DD-PBE0 on HSE06 geometries predicts that Ta_Hf–H_i in monoclinic hafnia (space group P21/c) (charge -1, spin 1/2, about C1 symmetry) has a total spin population on the H atoms of 0.00 electrons, a total spin population on the Hf atoms of 0.07 electrons, a total spin population on the O atoms of 0.23 electrons and a total spin population on the Ta atoms of 0.70 electrons.
PBEsol on HSE06 geometries predicts that P on Si's site next to interstitial H in ZrSiO4 (space group I41/amd) (charge -1, spin 1/2, about C1 symmetry) (remark: this charge is never the stable one) has a total spin population on the H atoms of 0.00 electrons, a total spin population on the O atoms of 0.20 electrons, a total spin population on the P atoms of 0.01 electrons, a total spin population on the Si atoms of 0.02 electrons and a total spin population on the Zr atoms of 0.76 electrons.
DD-PBE0 on HSE06 geometries predicts that Mg on Zr's site next to interstitial H in monoclinic ZrO2 (space group P21/c) (charge 0, spin 1/2, about C1 symmetry) (remark: this charge is never the stable one) has a total spin population on the H atoms of 0.00 electrons, a total spin population on the Mg atoms of 0.00 electrons, a total spin population on the O atoms of 1.03 electrons and a total spin population on the Zr atoms of -0.03 electrons.
PBEsol on HSE06 geometries predicts that W_Hf–H_i in ordered Hf0.5Zr0.5O2 (space group Pc) (polar orthorhombic phase, Hf and Zr in alternate (001) planes, charge -1, spin 1, about C1 symmetry) has a total spin population on the H atoms of 0.08 electrons, a total spin population on the Hf atoms of 0.05 electrons, a total spin population on the O atoms of 0.46 electrons, a total spin population on the W atoms of 1.31 electrons and a total spin population on the Zr atoms of 0.11 electrons.